DFT results

LAK on r2SCAN geometries run on amorphous InGaZnO4 with a low mass density of 5.53 g cm⁻³, In atom (neighbours O at 2.07, 2.08, 2.09, 2.23, 2.27 and 2.49 Å; nearest metal Zn at 3.05 Å; 4.7 Å from the defect) at an O vacancy (charge +1; the missing O was bonded to 1 In, 1 Ga and 2 Zn; nearest metals Ga at 1.8 Å, Zn at 2.0 Å, In at 2.3 Å, Zn at 2.6 Å and Ga at 3.5 Å) (remark: a learned potential made the glass; this form is never the stable one in HSE06) finished: l = 0 component of the spin population in the atom's PAW augmentation sphere = 0.003 electrons, p component of the local spin magnetization in the PAW sphere = 0.002 electrons, n_d↑ − n_d↓ in the atom's PAW sphere = 0.001 electrons